First-principles data

InSe (Pnnm, orthorhombic), (010) surface plane, 5.6 Å slab
functional: HSEsol
computed band gap: 0.00 eV
experiment: bulk InSe (phase not stated): band gap = 1.3 eV (300 K)

Hf2TiN3 (P-3m1, trigonal), (10-10) surface plane, 8.2 Å slab
functional: DFT-PBE
electronic density of states near the Fermi level (within about 0.2 eV): 0.462 states/eV per atom